Computed values

crystal, system, functional, remark, result
clean Ge(001)-2×1 at an in-plane strain of −3.0%, "neutral Te atom on Ge's site, 1.20 nm² cell", r2SCAN+rVV10, this method missed its lab check; may include the trapping of the dopant's carrier, "segregation energy from the ninth to the second atomic layer, negative if favourable -2.07 eV; ΔE(9→3) under a dimer row, negative when favorable -1.47 eV; layer-9-to-layer-4 segregation energy, inter-row position, negative values favour segregation -0.91 eV; ΔE(9→6), negative when favorable -0.39 eV"
clean Si(001)-2×1 at an in-plane strain of −3.0%, "neutral Te atom on Si's site, 2.22 nm² cell", RPBE//r2SCAN+rVV10, r2SCAN+rVV10 missed its lab check; may include the trapping of the dopant's carrier, "segregation energy from the ninth to the second atomic layer, negative if favourable -1.24 eV; ΔE(9→3) between dimer rows, negative when favorable -0.57 eV; layer-9-to-layer-4 segregation energy, inter-row position, negative values favour segregation -0.47 eV; ΔE(9→6), negative when favorable -0.16 eV"
otherwise bare Si(001)-2×1 surface with a full top layer of Sb atoms, "neutral Bi atom on Si's site, 2.36 nm² cell", RPBE//r2SCAN+rVV10, r2SCAN+rVV10 missed its lab check; includes a rearrangement of the surface, "segregation energy from the ninth to the second atomic layer, negative if favourable -0.61 eV; ΔE(9→3) under a dimer row, negative when favorable 0.18 eV; segregation energy from the ninth to the fourth atomic layer (under a dimer row), negative if favourable 0.14 eV"